Computed values

MoF5 adsorbed on Mo(110) precovered with 7.1 F per nm² (1.12 nm² cell) was studied in optB88-vdW//rev-vdW-DF2 (remark: a rough estimate, and no saddle; the path's top lies elsewhere), where its penetration barrier through the adlayer, relative to the gas-phase molecule equals 0.03 eV.